MgZnO2 in space group Pmc2₁ doped to 2.6×10²¹ cm⁻³ with Sn on the Mg sublattice (12.5% of sites), ordered alloy, periodic array of neutral dopants, at the undoped r2SCAN lattice, site symmetry m; r²SCAN (remark: not checked against measurements; the host is distorted throughout the cell); average Sn nearest-neighbor distance 2.274 angstrom; d_min(Sn–NN) 2.108 angstrom; longest bond length around Sn 2.752 angstrom; displacement of the Sn atom from its ideal lattice site 0.13 angstrom; average distance from the original host atom to its nearest neighbors before substitution 1.964 angstrom